DFT results

Si–N bond cleavage in Si(OH)3-NHBH2 (a cluster model of SiBN) by HF2⁻ in aqueous solution (associative pathway, 3 additional explicit waters, etchant concentration 1 mol/L) was studied in DLPNO-CCSD(T)/CBS//B3LYP-D4 plus ωB97M-V/SMD solvation (remark: this method missed its lab check), where its G_rel of the reactant complex (RC) at 25 °C, with the infinitely separated reactants set to zero equals 10.0 kJ/mol, its G(TS1) − G(separated reactants) for Si–F formation at 25 °C equals 62.3 kJ/mol, its ΔG of the first intermediate (adduct) vs. separated reactants at 25 °C equals 29.2 kJ/mol, its relative Gibbs energy of the adduct INT2 (25 °C, separated reactants as zero) equals 64.9 kJ/mol, its TS3 free energy vs. free reactants (Si-N bond rupture, 25 °C) equals 67.3 kJ/mol and its ΔGPC relative to isolated reactants (T = 25 °C) equals -44.7 kJ/mol.
Within DLPNO-CCSD(T)/CBS//B3LYP-D4 plus ωB97M-V/SMD solvation, the oxidation of the Si-Si linkage in SiH2(OH)-SiF3 (a molecular model of silicon) in aqueous media with H2O2 as the oxidant (1 M etchant, +3 explicit H2O, multi-step oxidation) (remark: this method missed its lab check) is found to have a G_rel of the reactant complex (RC) at 25 °C, with the infinitely separated reactants set to zero of 28.8 kJ/mol, a Gibbs free energy of the first transition state (Si-O bond formation and H transfer) relative to the separated reactants at 25 °C of 36.8 kJ/mol, a G(intermediate) − G(separated reactants) with the bond still intact at 25 °C of 36.1 kJ/mol, a G(TS2) − G(separated reactants) for Si–O bond making, Si–Si and O–O bond breaking and H transfer at 25 °C of 54.4 kJ/mol and a ΔGPC relative to isolated reactants (T = 25 °C) of -557.1 kJ/mol.
Within ωB97M-V/SMD//B3LYP-D4, HF-induced Si–O bond scission of the SiF3-OB(OH)3⁻ anion, a cluster model for borosilicate glass, in water (associative pathway, 3 additional explicit waters, etchant concentration 1 mol/L) (remark: this method missed its lab check) is found to have a G_rel of the reactant complex (RC) at 25 °C, with the infinitely separated reactants set to zero of 8.2 kJ/mol, a G(TS1) − G(separated reactants) for Si–F formation at 25 °C of 18.4 kJ/mol, a ΔG of the first intermediate (adduct) vs. separated reactants at 25 °C of -19.1 kJ/mol, a relative free energy of the second transition structure (H transfer) at 25 °C, with the sum of the isolated reactants set to zero of 3.8 kJ/mol, a relative Gibbs energy of the adduct INT2 (25 °C, separated reactants as zero) of -5.1 kJ/mol and a relative Gibbs energy of the third transition state (Si-O bond formation, 25 °C, separated reactants = 0) of 4.4 kJ/mol.
Within ωB97M-V/SMD//B3LYP-D4, breaking of the Ge–Si bond in the SiGe model compound GeH2(SiH3)-SiH3 by the HO2⁻ ion (its O–O bond remaining unbroken) under aqueous conditions (3 extra explicit H2O, [etchant] = 1 M, direct route, no adduct) (remark: this method missed its lab check) is found to have a G_rel of the reactant complex (RC) at 25 °C, with the infinitely separated reactants set to zero of 19.2 kJ/mol, a Gibbs free energy of the intermediate (bond cleaved, new group on the central atom) relative to the separated reactants at 25 °C of 112.8 kJ/mol, a relative free energy of the second transition structure (H transfer) at 25 °C, with the sum of the isolated reactants set to zero of 115.8 kJ/mol and a ΔGPC relative to isolated reactants (T = 25 °C) of 22.2 kJ/mol.
Hf-O bond breaking by acid hydrolysis (H3O⁺, aqueous) in the Hf(OH)3-OHf(OH)3 cluster model of HfO2 (1 further explicit water, etchant at 1 mol/L, hydrolysis) was studied in PBE0-D3(BJ)/SMD//B3LYP-D4 (remark: this method missed its lab check; includes the metal's uptake of water; the metal may hold too few waters; with so few waters the separated reactants lie too high, so the etchant seems too reactive; forms with a further bridge, which can be much lower, were left out), where its G_rel of the reactant complex (RC) at 25 °C, with the infinitely separated reactants set to zero equals -71.7 kJ/mol, its transition-state Gibbs energy with respect to the separated reactants (Hf–O scission, 25 °C) equals -18.0 kJ/mol and its ΔGPC relative to isolated reactants (T = 25 °C) equals -25.7 kJ/mol.
Si–Si bond scission in SiH2(SiH3)-SiH3 (Si cluster model) by aqueous HF in the presence of HCl (3 additional explicit water molecules, 1 M preassociated etchant, direct pathway without adduct formation) was studied in ωB97M-V/SMD//B3LYP-D4 (remark: this method missed its lab check; a structure keeps a stray imaginary mode), where its G_rel of the reactant complex (RC) at 25 °C, with the infinitely separated reactants set to zero equals 29.8 kJ/mol.
Si–O bond cleavage by aqueous OH⁻ at SiF2-O in the SiF2O(SiH2O) ring (a cluster model of strained SiO2) (associative pathway, 3 additional explicit waters, etchant concentration 1 mol/L) was studied in r2SCAN-D4/SMD//B3LYP-D4 (remark: this method missed its lab check), where its G_rel of the reactant complex (RC) at 25 °C, with the infinitely separated reactants set to zero equals 33.0 kJ/mol, its relative Gibbs energy of the intermediate adduct (25 °C, separated reactants taken as zero) equals -119.9 kJ/mol, its G(TS2) − G(separated reactants) for the Si–O bond-breaking step at 25 °C equals -116.4 kJ/mol and its ΔGPC relative to isolated reactants (T = 25 °C) equals -178.0 kJ/mol.
Within ωB97M-V/SMD//B3LYP-D4, the splitting of the silicon–chlorine bond of SiH(SiH3)2–Cl (a cluster mimicking silicon etched with a halogen) by OH⁻ in water (3 extra explicit H2O, [etchant] = 1 M, direct route, no adduct) (remark: this method missed its lab check) is found to have a G_rel of the reactant complex (RC) at 25 °C, with the infinitely separated reactants set to zero of 36.2 kJ/mol and a ΔGPC relative to isolated reactants (T = 25 °C) of -79.8 kJ/mol.
the HCl-induced splitting of the Si–N bond in a water-solvated silicon nitride cluster (Si(NH2)2F-NHSiH3) (3 additional explicit water molecules, 1 M preassociated etchant, associative pathway) was studied in ωB97M-V/SMD//B3LYP-D4 (remark: this method missed its lab check), where its G_rel of the reactant complex (RC) at 25 °C, with the infinitely separated reactants set to zero equals -19.4 kJ/mol, its G(TS1) − G(separated reactants) for Si–O formation at 25 °C equals 0.0 kJ/mol, its ΔG of the first intermediate (adduct) vs. separated reactants at 25 °C equals -32.6 kJ/mol, its relative free energy of the second transition structure (H transfer) at 25 °C, with the sum of the isolated reactants set to zero equals -1.0 kJ/mol, its relative Gibbs energy of the adduct INT2 (25 °C, separated reactants as zero) equals -25.4 kJ/mol and its ΔG‡ for H transfer via TS3 measured from the separated reactants at 25 °C equals -20.6 kJ/mol.
Zr-N scission by OH⁻ at an oxidized Zr nitride surface (aqueous, cluster model ZrF3-NHZr(OH)3) (microsolvated by 3 additional H2O, c(etchant) = 1 mol/L, bond hydrolysis) was studied in r2SCAN-D4/SMD//B3LYP-D4 (remark: this method missed its lab check; includes the metal's uptake of water; the metal may hold too few waters; forms with a further bridge, which can be much lower, were left out), where its G_rel of the reactant complex (RC) at 25 °C, with the infinitely separated reactants set to zero equals -184.2 kJ/mol, its transition-state Gibbs energy with respect to the separated reactants (Zr–N scission, 25 °C) equals -143.4 kJ/mol and its ΔGPC relative to isolated reactants (T = 25 °C) equals -243.7 kJ/mol.
the oxidation of the Si-Si linkage in SiH(SiH3)2-SiH3 (a molecular model of silicon) in aqueous media with HOCl as the oxidant (one-step oxidation, [etchant] = 1 M, 3 extra explicit H2O) was studied in PBE0-D3(BJ)/SMD//B3LYP-D4 (remark: this method missed its lab check), where its G_rel of the reactant complex (RC) at 25 °C, with the infinitely separated reactants set to zero equals 30.1 kJ/mol, its Gibbs energy of the transition state relative to the separated reactants (2 Si-O bonds form, Si-Si breaks and O-Cl breaks, 25 °C) equals 91.4 kJ/mol and its ΔGPC relative to isolated reactants (T = 25 °C) equals -365.7 kJ/mol.
the aqueous oxidation of the Si-C bond of Si(OH)3-CH2SiH3 (a cluster model of SiC or SiCO) by H2SO5 (3 additional explicit water molecules, 1 M preassociated etchant, stepwise oxidation) was studied in ωB97M-V/SMD//B3LYP-D4 (remark: this method missed its lab check), where its G_rel of the reactant complex (RC) at 25 °C, with the infinitely separated reactants set to zero equals 13.8 kJ/mol, its relative Gibbs free energy of TS1 (Si-O bond forming and 2 H transfers, 25 °C, separated reactants set to zero) equals 61.1 kJ/mol, its relative Gibbs energy of the intermediate adduct (25 °C, separated reactants taken as zero) equals 56.7 kJ/mol and its ΔGPC relative to isolated reactants (T = 25 °C) equals -306.6 kJ/mol.
HF2⁻-mediated Si–N bond breaking in the SiF3-N(SiH3)2 cluster model of silicon nitride in water (associative pathway, 3 additional explicit waters, etchant concentration 1 mol/L) was studied in ωB97M-V/SMD//B3LYP-D4 (remark: this method missed its lab check), where its G_rel of the reactant complex (RC) at 25 °C, with the infinitely separated reactants set to zero equals 25.5 kJ/mol, its ΔG of the first intermediate (adduct) vs. separated reactants at 25 °C equals -25.1 kJ/mol, its G(TS2) − G(separated reactants) for the Si–F bond-forming and H-transfer step at 25 °C equals 1.8 kJ/mol, its relative Gibbs energy of the adduct INT2 (25 °C, separated reactants as zero) equals -13.6 kJ/mol, its Gibbs energy ΔG of transition state 3 (involving 2 hydrogen transfers) at 25 °C referenced to the reactants at infinite separation equals -5.1 kJ/mol and its Gibbs energy of the third reaction intermediate (adduct) minus the summed Gibbs energies of the individual reactants at 25 °C equals -71.1 kJ/mol.
the reaction of aqueous HF with Si(SiH3)F2-H (a cluster model of silicon) that breaks the Si-H bond (associative pathway, 3 additional explicit waters, etchant concentration 1 mol/L) was studied in LC-ωPBE-D3(BJ)/SMD//B3LYP-D4 (remark: this method missed its lab check), where its G_rel of the reactant complex (RC) at 25 °C, with the infinitely separated reactants set to zero equals 22.1 kJ/mol, its Gibbs free energy of the first transition state (Si-F bond formation and H transfer) relative to the separated reactants at 25 °C equals 24.0 kJ/mol, its relative Gibbs energy of the intermediate adduct (25 °C, separated reactants taken as zero) equals 14.1 kJ/mol, its Gibbs energy change from the separated reactants to transition state 2 (Si–H bond scission accompanied by hydrogen transfer) at 25 °C equals 56.3 kJ/mol and its ΔGPC relative to isolated reactants (T = 25 °C) equals -70.6 kJ/mol.
Within LC-ωPBE-D3(BJ)/SMD//B3LYP-D4, the aqueous oxidation of the Si-H bond of Si(GeH3)(OH)2-H (a cluster model of SiGe) by HO2⁻ (3 further explicit waters, etchant at 1 mol/L, multistep oxidation) (remark: this method missed its lab check) is found to have a G_rel of the reactant complex (RC) at 25 °C, with the infinitely separated reactants set to zero of -11.2 kJ/mol, a G(TS1) − G(separated reactants) for Si–O formation at 25 °C of 25.3 kJ/mol, a relative Gibbs energy of the intermediate adduct (25 °C, separated reactants taken as zero) of 6.4 kJ/mol, a Gibbs free energy of TS2 (H–O bond formation, Si–H and O–O bond cleavage) relative to the separated reactants at 25 °C of 73.8 kJ/mol and a ΔGPC relative to isolated reactants (T = 25 °C) of -457.2 kJ/mol.
Within PBE0-D3(BJ)/SMD//B3LYP-D4, the aqueous oxidation of the Si-Si bond of Si(OSiH3)2(SiH3)-SiH3 (a cluster model of silicon under its native oxide) by H2O2 (1 M etchant, +3 explicit H2O, multi-step oxidation) (remark: this method missed its lab check) is found to have a G_rel of the reactant complex (RC) at 25 °C, with the infinitely separated reactants set to zero of 33.3 kJ/mol, a relative Gibbs energy of the intermediate adduct (25 °C, separated reactants taken as zero) of 70.2 kJ/mol, a G(TS2) − G(separated reactants) for Si–O bond making, Si–Si and O–O bond breaking and H transfer at 25 °C of 87.9 kJ/mol and a ΔGPC relative to isolated reactants (T = 25 °C) of -494.8 kJ/mol.
the aqueous cleavage of the Si-Sn bond of SiF3-SnH3 (a cluster model of SiGeSn) by HF (3 further explicit waters, etchant at 1 mol/L, associative path) was studied in r2SCAN-D4/SMD//B3LYP-D4 (remark: this method missed its lab check), where its G_rel of the reactant complex (RC) at 25 °C, with the infinitely separated reactants set to zero equals 27.7 kJ/mol, its relative Gibbs free energy of TS1 (Si-F bond forming and 2 H transfers, 25 °C, separated reactants set to zero) equals 28.3 kJ/mol, its ΔG of the first intermediate (adduct) vs. separated reactants at 25 °C equals 0.5 kJ/mol, its G(TS2) − G(separated reactants) for the Si–Sn bond-breaking step at 25 °C equals 43.5 kJ/mol, its Gibbs free energy change at 25 °C from the separated reactants to the second intermediate, with the bond broken and a new group bonded to the central atom equals 28.5 kJ/mol and its Gibbs free energy of intermediate 3 (bond cleaved, new group on the central atom) relative to the separated reactants at 25 °C equals 19.4 kJ/mol.
Within LC-ωPBE-D3(BJ)/SMD//B3LYP-D4, the oxidation of the Si-Si linkage in Si(SiH3)2(OH)-SiH3 (a molecular model of silicon) in aqueous media with Cl2 as the oxidant (one-step oxidation, [etchant] = 1 M, 3 extra explicit H2O) (remark: this method missed its lab check) is found to have a G_rel of the reactant complex (RC) at 25 °C, with the infinitely separated reactants set to zero of 15.2 kJ/mol, a Gibbs energy of the transition state relative to the separated reactants (2 Si-Cl bonds form, Si-Si breaks and Cl-Cl breaks, 25 °C) of 84.3 kJ/mol and a ΔGPC relative to isolated reactants (T = 25 °C) of -390.0 kJ/mol.
Within LC-ωPBE-D3(BJ)/SMD//B3LYP-D4, Si–Cl bond cleavage in SiCl2(OH)-Cl by HF in aqueous solution (associative pathway, 3 additional explicit waters, etchant concentration 1 mol/L) (remark: this method missed its lab check) is found to have a G_rel of the reactant complex (RC) at 25 °C, with the infinitely separated reactants set to zero of 14.7 kJ/mol, a relative Gibbs free energy of TS1 (Si-F bond forming and 2 H transfers, 25 °C, separated reactants set to zero) of 49.7 kJ/mol, a relative Gibbs energy of the intermediate adduct (25 °C, separated reactants taken as zero) of 4.5 kJ/mol, a G(TS2) − G(separated reactants) for the Si–Cl bond-breaking step at 25 °C of 11.4 kJ/mol and a ΔGPC relative to isolated reactants (T = 25 °C) of -21.4 kJ/mol.
Within ωB97M-V/SMD//B3LYP-D4, the aqueous-phase reaction of HF2⁻ with Si(OH)3-SiH3 (Si cluster model) that breaks the Si-Si bond (no further explicit waters, etchant at 1 mol/L, associative path) (remark: this method missed its lab check; with so few waters the separated reactants lie too high, so the etchant seems too reactive) is found to have a G_rel of the reactant complex (RC) at 25 °C, with the infinitely separated reactants set to zero of -6.2 kJ/mol, a G(TS1) − G(separated reactants) for Si–F formation at 25 °C of 23.0 kJ/mol, a relative Gibbs energy of the intermediate adduct (25 °C, separated reactants taken as zero) of 10.0 kJ/mol, a relative Gibbs energy of TS2 at 25 °C (Si-Si bond cleavage and 2 H transfers, separated reactants = 0) of 34.7 kJ/mol and a ΔGPC relative to isolated reactants (T = 25 °C) of -107.1 kJ/mol.
Within DLPNO-CCSD(T)/CBS//B3LYP-D4 plus ωB97M-V/SMD solvation, the aqueous cleavage of the Si-Si bond of SiH3-SiH3 (a cluster model of silicon) by HF with H3O⁺ (3 additional explicit water molecules, 1 M preassociated etchant, direct pathway without adduct formation) (remark: this method missed its lab check) is found to have a G_rel of the reactant complex (RC) at 25 °C, with the infinitely separated reactants set to zero of 32.4 kJ/mol, a ΔG(separated reactants → TS, 25 °C) for concerted Si–F formation, Si–Si cleavage and 3 H transfers of 145.3 kJ/mol and a ΔGPC relative to isolated reactants (T = 25 °C) of -54.7 kJ/mol.
the aqueous oxidation of the Ge-Si bond of Ge(SiH3)(OH)2-SiH3 (a cluster model of SiGe) by peracetic acid with HF (3 further explicit waters, etchant at 1 mol/L, its parts already together, multistep oxidation) was studied in r2SCAN-D4/SMD//B3LYP-D4 (remark: this method missed its lab check), where its G_rel of the reactant complex (RC) at 25 °C, with the infinitely separated reactants set to zero equals 19.5 kJ/mol, its G(TS1) − G(separated reactants) for Si–O formation at 25 °C equals 73.9 kJ/mol, its G(intermediate) − G(separated reactants) with the bond still intact at 25 °C equals 55.6 kJ/mol, its Gibbs energy of the second transition state relative to the separated reactants (Ge-O forms, Ge-Si breaks, O-O breaks and H transfer, 25 °C) equals 48.5 kJ/mol and its ΔGPC relative to isolated reactants (T = 25 °C) equals -437.4 kJ/mol.
the aqueous reaction SiF3-OH + H3O⁺ (acid hydrolysis of the Si-O bond) (associative pathway, 3 additional explicit waters, etchant concentration 1 mol/L) was studied in ωB97M-V/SMD//B3LYP-D4 (remark: this method missed its lab check; probably too high, as the hydronium must stay beside the bond), where its G_rel of the reactant complex (RC) at 25 °C, with the infinitely separated reactants set to zero equals 30.7 kJ/mol, its G(TS1) − G(separated reactants) for Si–O formation at 25 °C equals 52.4 kJ/mol, its ΔG of the first intermediate (adduct) vs. separated reactants at 25 °C equals 45.9 kJ/mol, its ΔG(TS2, 2 H transfers) vs. separated reactants at 25 °C equals 70.3 kJ/mol, its relative Gibbs energy of the adduct INT2 (25 °C, separated reactants as zero) equals 45.3 kJ/mol and its TS3 free energy vs. free reactants (Si-O bond rupture, 25 °C) equals 53.8 kJ/mol.
the aqueous cleavage of the Si-N bond of Si(NH2)2(OH)-NHSiH3 (a cluster model of silicon nitride) by water (helped by acetic acid) (associative pathway, 3 additional explicit waters, etchant concentration 1 mol/L) was studied in PBE0-D3(BJ)/SMD//B3LYP-D4 (remark: this method missed its lab check), where its G_rel of the reactant complex (RC) at 25 °C, with the infinitely separated reactants set to zero equals -5.0 kJ/mol, its G(TS1) − G(separated reactants) for Si–O formation at 25 °C equals 18.7 kJ/mol, its ΔG of the first intermediate (adduct) vs. separated reactants at 25 °C equals 6.4 kJ/mol, its relative Gibbs energy of the adduct INT2 (25 °C, separated reactants as zero) equals -6.0 kJ/mol, its Gibbs energy ΔG of transition state 3 (involving 2 hydrogen transfers) at 25 °C referenced to the reactants at infinite separation equals -5.8 kJ/mol and its Gibbs energy of the third reaction intermediate (adduct) minus the summed Gibbs energies of the individual reactants at 25 °C equals -46.2 kJ/mol.